1. HfVSe₄ (space group P3̄m1), 1/1 superlattice: HSE06+D3(BJ) magnetization M 0.17 μB per atom
2. MoAs₂ (space group Cmc2₁): PBEsol average DOS within approximately ±0.4 eV of the Fermi level 0.262 states/eV per atom
3. CaPd₂GeSi (space group P4/nmm): HSE06 average DOS within approximately ±0.4 eV of the Fermi level 0.373 states/eV per atom
4. Y₂AuZn (space group Pmma): MACE-MPA-0 (machine-learned potential) formation energy from the elements -0.62 eV/atom
5. NaLiTa₂O₆ (space group R3), 1/1 superlattice: r²SCAN cell volume per atom 11.3 Å^3/atom
6. TiCo (space group Pm3̄m): MACE-MPA-0 (machine-learned potential) cell volume per atom 13.3 Å^3/atom
7. HfTiZr₂Ta₄Ge₄ (space group P4mm), 1/1 superlattice: PBEsol calculated band gap 0.00 eV
8. InAlSb₂ (space group P6₃mc): r²SCAN calculated band gap 0.00 eV
9. PdCuIn₂Bi (space group P3m1): AM05 (remark: doubtful: it includes the strain energy of another functional's geometry) formation energy from the elements -0.11 eV/atom
10. Ru₂CoNi₂Al₃ (space group R3m): MACE-MPA-0 (machine-learned potential) cell volume per atom 12.6 Å^3/atom
11. Ti2CoAl2 (space group I4mm): r²SCAN average DOS within approximately ±0.4 eV of the Fermi level 0.749 states/eV per atom
12. Cr₅Sn (space group Cmmm): PBEsol cell volume per atom 12.5 Å^3/atom
13. TiRh₄Cd₂Al (space group P4/mmm): PBEsol formation energy from the elements -0.54 eV/atom
14. InN (space group P4₂/mnm): r²SCAN photon energy at which the absorption coefficient reaches 10 μm⁻¹ 1.996 eV, reflectivity R(λ = 589 nm) 19.71 %, RI at 589 nm 2.480, imaginary part of the refractive index at 589 nm 0.494, RI at 193 nm 1.940, imaginary part of the refractive index at 193 nm 0.994 [observed: InN (wurtzite, P63mc): refractive index = 2.5 (300 K)]
15. wurtzite CdSe (space group P63mc): HSE06 calculated band gap 1.59 eV [observed: band gap = 1.8 eV (0 K)]
16. Ni₂Al (space group I4/mcm): r²SCAN average DOS within approximately ±0.4 eV of the Fermi level 0.700 states/eV per atom